formula; space group; system; theory; remark; result
LiScSeTe; R3m; -; PBEsol on HSE06 bands with spin–orbit coupling; -; "one-third of the trace of the electron mobility tensor at 300 K 54.93 cm²/(V s); μe in the basal plane at 300 K 61.33 cm²/(V s); 300 K electron mobility along the crystallographic c-axis 42.14 cm²/(V s); isotropically averaged hole mobility (T = 300 K) 87.82 cm²/(V s); μh (⊥ c, 300 K) 123.0 cm²/(V s); mobility of holes in the c direction at 300 K 17.40 cm²/(V s)"
RbBeAs; #187; -; PBEsol on HSE06 bands with spin–orbit coupling; -; "one-third of the trace of the electron mobility tensor at 300 K 197.4 cm²/(V s); μe in the basal plane at 300 K 190.7 cm²/(V s); 300 K electron mobility along the crystallographic c-axis 210.6 cm²/(V s); isotropically averaged hole mobility (T = 300 K) 52.37 cm²/(V s); μh (⊥ c, 300 K) 77.09 cm²/(V s); mobility of holes in the c direction at 300 K 2.910 cm²/(V s)"
GaAlNSb; #9; -; PBEsol on HSE06 bands with spin–orbit coupling; -; one-third of the trace of the electron mobility tensor at 300 K 4148 cm²/(V s)
AlSiP; #160; under biaxial strain of +2.25% in the (11-20) plane; PBEsol on HSE06 bands with spin–orbit coupling; -; "one-third of the trace of the electron mobility tensor at 300 K 340.3 cm²/(V s); electron mobility (strain-plane average, 300 K) 395.0 cm²/(V s); electron mobility perpendicular to the strained plane at 300 K 230.9 cm²/(V s); isotropically averaged hole mobility (T = 300 K) 352.9 cm²/(V s); μp (∥ strained plane, avg., 300 K) 120.0 cm²/(V s); p-type carrier mobility at 300 K, perpendicular to the plane of applied strain 818.7 cm²/(V s)"
Al₂NP; #31; under biaxial strain of +3% in the (001) plane; PBEsol on HSE06 bands with spin–orbit coupling; -; "one-third of the trace of the electron mobility tensor at 300 K 496.5 cm²/(V s); electron mobility (strain-plane average, 300 K) 533.6 cm²/(V s); electron mobility perpendicular to the strained plane at 300 K 422.3 cm²/(V s); isotropically averaged hole mobility (T = 300 K) 83.92 cm²/(V s); μp (∥ strained plane, avg., 300 K) 96.81 cm²/(V s); p-type carrier mobility at 300 K, perpendicular to the plane of applied strain 58.16 cm²/(V s)"
SiGe; #95; uniaxially strained by -1.2% along [001]; PBEsol on HSE06 bands with spin–orbit coupling; doubtful; "one-third of the trace of the electron mobility tensor at 300 K 721.2 cm²/(V s); μn (∥ stress, 300 K) 162.1 cm²/(V s); μn (⊥ stress, avg., 300 K) 1001 cm²/(V s); isotropically averaged hole mobility (T = 300 K) 6268 cm²/(V s); longitudinal hole mobility μh (along the stress, T = 300 K) 8621 cm²/(V s); average hole mobility perpendicular to the stress at 300 K 5092 cm²/(V s)"
ZrGeC₂; #156; -; PBEsol on HSE06 bands with spin–orbit coupling; -; "one-third of the trace of the electron mobility tensor at 300 K 348.8 cm²/(V s); μe in the basal plane at 300 K 512.4 cm²/(V s); 300 K electron mobility along the crystallographic c-axis 21.52 cm²/(V s); isotropically averaged hole mobility (T = 300 K) 29.31 cm²/(V s); μh (⊥ c, 300 K) 42.07 cm²/(V s)"
HfRuTe; #216; -; PBEsol on HSE06 bands with spin–orbit coupling; -; "one-third of the trace of the electron mobility tensor at 300 K 652.1 cm²/(V s); isotropically averaged hole mobility (T = 300 K) 118.9 cm²/(V s)"
InAlO₃; #160; under biaxial strain of -2.4% in the (11-20) plane; PBEsol on HSE06 bands with spin–orbit coupling; -; "one-third of the trace of the electron mobility tensor at 300 K 306.1 cm²/(V s); electron mobility (strain-plane average, 300 K) 293.8 cm²/(V s); electron mobility perpendicular to the strained plane at 300 K 330.8 cm²/(V s)"
Mg2CdP2; P3m1; -; PBEsol on HSE06 bands with spin–orbit coupling; -; "one-third of the trace of the electron mobility tensor at 300 K 216.7 cm²/(V s); μe in the basal plane at 300 K 213.3 cm²/(V s); 300 K electron mobility along the crystallographic c-axis 223.4 cm²/(V s); isotropically averaged hole mobility (T = 300 K) 95.33 cm²/(V s); μh (⊥ c, 300 K) 39.57 cm²/(V s); mobility of holes in the c direction at 300 K 206.9 cm²/(V s)"
ScGaN₂; #166; under 5 GPa; PBEsol on HSE06 bands with spin–orbit coupling; -; "one-third of the trace of the electron mobility tensor at 300 K 290.9 cm²/(V s); μe in the basal plane at 300 K 282.8 cm²/(V s); 300 K electron mobility along the crystallographic c-axis 307.2 cm²/(V s); isotropically averaged hole mobility (T = 300 K) 119.0 cm²/(V s); μh (⊥ c, 300 K) 51.67 cm²/(V s); mobility of holes in the c direction at 300 K 253.6 cm²/(V s)"
SrAg₂Se₂; #164; -; PBEsol on HSE06 bands with spin–orbit coupling; -; "one-third of the trace of the electron mobility tensor at 300 K 326.6 cm²/(V s); μe in the basal plane at 300 K 320.7 cm²/(V s); 300 K electron mobility along the crystallographic c-axis 338.5 cm²/(V s); isotropically averaged hole mobility (T = 300 K) 36.67 cm²/(V s); μh (⊥ c, 300 K) 39.72 cm²/(V s); mobility of holes in the c direction at 300 K 30.57 cm²/(V s)"